Compound; Symmetry; Functional; Calculated energy band gap [eV]
Be2HgZn3S6; P3m1, trigonal; PBE+U; 1.1